Calculated properties

Crystal & Symmetry & Method & Remark & Result & expt. \\
\hline
Rb2KCuF6 & Fm-3m & r2SCAN shifted to the HSE06 gap & - & long-wavelength index of refraction 1.50; electronic dielectric constant 2.26; real refractive index (589 nm) 1.52; Abbe's number 34; energy at which direct absorption first reaches 1 per micrometre 4.39 eV; calculated absorption edge offset above E$_g$ 0.00 eV & - \\
Sr$_2$MgIn$_3$ & Fmmm, no. 69 & DFT (r2SCAN) & - & interband part of Im ε(ω) at a photon energy of 0.5 eV 100; interband part of Im ε(ω) at a photon energy of 0.75 eV 30; interband part of Im ε(ω) at a photon energy of 1 eV 17; interband part of Im ε(ω) at a photon energy of 1.25 eV 25; interband part of Im ε(ω) at a photon energy of 1.5 eV 26; interband part of Im ε(ω) at a photon energy of 2 eV 17 & - \\
Cu$_6$Zn$_3$Sn$_3$Se$_4$S$_8$ & Cm, no. 8 & hybrid DFT (HSE06) & - & calculated smallest direct gap 0.93 eV; calculated band gap including spin-orbit coupling 0.92 eV; calculated SOC-corrected minimum direct gap 0.92 eV & - \\
AgCuPu2O8 & P-1 & DFT (r2SCAN) & - & E(VB) − E(VB−1) in the spin channel of the valence-band maximum 0.10 eV & - \\
ZrFe$_4$B$_4$ & P4$_2$/nmc, no. 137 & DFT (r2SCAN) & - & electric field gradient V$_{zz}$ at Zr -4.83 ×10²¹ V/m²; asymmetry parameter η of the Zr EFG tensor 0.07; absolute value of eQV_zz/h at the zirconium nucleus 20.5 MHz; highest nuclear quadrupole resonance frequency of zirconium 6.16 MHz; electric field gradient V$_{zz}$ at Fe 3.01 ×10²¹ V/m²; asymmetry parameter η of the Fe EFG tensor 0.45 & - \\
K$_2$PbHgI$_6$ & P1, no. 1 & r2SCAN+rVV10 & - & 3p orbital population per K atom (occupied states) 6.0; DOS-weighted average of E − E$_{VBM}$ over occupied K 3p states -13.04 eV; 6s orbital population per Pb atom (occupied states) 2.0; DOS-weighted average of E − E$_{VBM}$ over occupied Pb 6s states -6.84 eV; 6p orbital population per Pb atom (occupied states) 1.6; 5d orbital population per Hg atom (occupied states) 10 & - \\
Cs$_2$PuI$_6$ & Fm$\bar{3}$m, no. 225 & r2SCAN+U & - & electric field gradient V$_{zz}$ at Cs 0.54 ×10²¹ V/m²; asymmetry parameter η of the Cs EFG tensor 0.01; absolute value of eQV_zz/h at the cesium nucleus 0.044 MHz; highest nuclear quadrupole resonance frequency of cesium 0.010 MHz; electric field gradient V$_{zz}$ at I 15.9 ×10²¹ V/m²; asymmetry parameter η of the I EFG tensor 0.10 & - \\
KCa$_2$IO$_6$ & Pmn2$_1$, no. 31 & DFT (r2SCAN) & - & absolute value of eQV_zz/h at the calcium nucleus 2.27 MHz; highest nuclear quadrupole resonance frequency of calcium 0.462 MHz; electric field gradient V$_{zz}$ at I -1.78 ×10²¹ V/m²; asymmetry parameter η of the I EFG tensor 0.28; absolute value of eQV_zz/h at the iodine nucleus 29.6 MHz; highest nuclear quadrupole resonance frequency of iodine 8.74 MHz & - \\
LaMnOSe$_2$ & C2/m, no. 12 & DFT (r2SCAN) & - & ⟨q$_{Bader}$⟩(La) 2.01 e; ⟨q$_{Bader}$⟩(Mn) 1.29 e; ⟨q$_{Bader}$⟩(O) -1.32 e; ⟨q$_{Bader}$⟩(Se) -0.99 e & - \\
Zr$_3$C$_2$S & P6$_3$/mmc, no. 194 & DFT (r2SCAN) & - & ΔE$_f$ -1.38 eV per atom & - \\
CoNi3 & P63/mmc & DFT (r2SCAN) & - & magnetic moment per atom 1.05 μB per atom & Co0.25Ni0.75 (alloy, Fm-3m): saturation moment per atom 0.89 μB \\
TaO$_2$F & Imma, no. 74 & DFT (r2SCAN) & - & m$_h$* (∥ b) 1.3 mₑ; m$_h$* along c 1.6 mₑ; a-axis hole effective mass 1.6 mₑ & - \\
Na8Sb2S & C2/m & r2SCAN+rVV10 & - & mean atoms-in-molecules (AIM) basin volume for Na 11.4 Å3; mean atoms-in-molecules (AIM) basin volume for Sb 72.6 Å3; mean atoms-in-molecules (AIM) basin volume for S 51.0 Å3 & - \\
Y$_2$RuIr & P4/mmm, no. 123 & DFT (r2SCAN) & - & G-modulus 57.1 GPa; tensile modulus 149 GPa; Poisson's ratio ν 0.31; volumetric mass density 9.93 g/cm³; bulk modulus −V(∂P/∂V) 131 GPa; Ranganathan–Ostoja-Starzewski anisotropy index 0.05 & - \\
AgPdCrO$_4$ & Imma, no. 74 & r2SCAN+U & - & effective mass of electrons along the crystallographic a axis 0.96 mₑ; conduction-band effective mass along c 2.3 mₑ; conduction-band effective mass along b 3.3 mₑ & - \\
Rh$_5$Ge$_2$Si & Pbam, no. 55 & DFT (r2SCAN) & - & L* 80; a* value 0.00; CIELAB b* 4; metric chroma C*$_{ab}$ 4 & - \\
Sc$_4$Zr$_2$Sn$_3$C$_3$ & C2/c, no. 15 & DFT (r2SCAN) & - & DOS at E$_F$ 0.30 per eV per atom & - \\
Dy1 Ir2 Si2 & P4/nmm, tetragonal & DFT (r2SCAN) & 4f levels left out & calculated band gap including spin-orbit coupling 0.00 eV & - \\
Sc$_2$PdSe & Cmcm, no. 63 & DFT (r2SCAN) & - & absorption cross section per particle volume (C$_{abs}$/V) for a small sphere immersed in water, 400 to 700 nm 18 μm²/μm³; absorption cross section per particle volume (C$_{abs}$/V) for a small sphere immersed in water, 700 to 1350 nm 10 μm²/μm³ & - \\
Pd2Cu2Ag2Au & C2/m & DFT (r2SCAN) & metallic, and in good metals electrons carry most of the heat & B/G ratio 3.74; P-wave velocity V$_P$ 4.07 km s⁻¹; transverse sound velocity 1.81 km s⁻¹; average elastic wave velocity v$_m$ 2.04 km s⁻¹; Debye temp. 246 K; theoretical minimum κ$_L$ 0.70 W/m·K & - \\
SrYAgTe3 & P21/m & r2SCAN+rVV10 & - & Ag–Te nearest-neighbor distance 2.83 Å; Y–Te nearest-neighbor distance 3.05 Å; Sr–Te nearest-neighbor distance 3.33 Å & - \\
KAuSe$_2$ & P4/mbm, no. 127 & r2SCAN+rVV10 & - & bandgap pressure coefficient α$_P$ -62.5 meV/GPa; calculated derivative of the band gap with respect to ln V 1.62 eV; calculated direct-gap volume deformation potential a$_V$ 0.83 eV; bulk modulus −V(∂P/∂V) 26.0 GPa & - \\
Ni$_6$SbAs & P4/mmm, no. 123 & DFT (r2SCAN) & - & 3d orbital population per Ni atom (occupied states) 8.9; DOS-weighted average of E − E$_F$ over occupied Ni 3d states -2.08 eV; 5s orbital population per Sb atom (occupied states) 1.6; DOS-weighted average of E − E$_F$ over occupied Sb 5s states -11.14 eV; 5p orbital population per Sb atom (occupied states) 3.5; DOS-weighted average of E − E$_F$ over occupied Sb 5p states -5.55 eV & - \\
Sc$_2$BiSe & R3m, no. 160 & DFT (r2SCAN) & - & ΔE$_f$ -1.24 eV per atom & - \\
YbPt(CO$_3$)$_2$ & P$\bar{1}$, no. 2 & DFT (r2SCAN) & - & 2p orbital population per C atom (occupied states) 1.4; DOS-weighted average of E − E$_F$ over occupied C 2p states -9.92 eV; 2p orbital population per O atom (occupied states) 4.4; DOS-weighted average of E − E$_F$ over occupied O 2p states -6.95 eV & - \\
antifluorite Ir$_2$P & - & DFT (r2SCAN) & - & real permittivity ε′ at 633 nm 0.10; imaginary relative permittivity (2nk) at 633 nm 5.4 & - \\
C20H40N4P2 & P-1 & r2SCAN+rVV10 & - & bandgap pressure coefficient α$_P$ -31.1 meV/GPa; calculated derivative of the band gap with respect to ln V 0.34 eV; calculated direct-gap volume deformation potential a$_V$ 0.22 eV; bulk modulus −V(∂P/∂V) 10.8 GPa & - \\
Ba3Pu2MoO9 & Pc & r2SCAN+U & - & E_above_hull 26 meV per atom; volumetric mass density 7.96 g/cm³ & - \\
TlMnAlF$_6$ & Imma, no. 74 & r2SCAN+U & - & electron effective mass m* 1.50 mₑ & - \\
Ca$_2$Pt$_2$AlSn$_3$ & Cm, no. 8 & DFT (r2SCAN) & - & interband part of Im ε(ω) at a photon energy of 3 eV 13; interband part of Im ε(ω) at a photon energy of 5 eV 6.8 & - \\
Ca$_4$ZrTa$_3$N$_8$ & R$\bar{3}$m, no. 166 & DFT (r2SCAN) & - & interband part of Im ε(ω) at a photon energy of 0.5 eV 8.7; interband part of Im ε(ω) at a photon energy of 0.75 eV 2.7; interband part of Im ε(ω) at a photon energy of 1 eV 1.2; interband part of Im ε(ω) at a photon energy of 1.25 eV 0.87; interband part of Im ε(ω) at a photon energy of 1.5 eV 0.69; interband part of Im ε(ω) at a photon energy of 2 eV 2.5 & - \\
Sc$_2$RuP & Amm2, no. 38 & DFT (r2SCAN) & - & free-carrier plasma frequency 3.12 eV; root-mean-square Fermi velocity 3.45 ×10⁵ m/s; resistivity–mean free path product (ρλ) 18.6 ×10⁻¹⁶ Ω m²; lowest free-carrier plasma energy 2.50 eV; largest principal plasma frequency 3.76 eV; resistivity–mean free path product along the best axis 14.7 ×10⁻¹⁶ Ω m² & - \\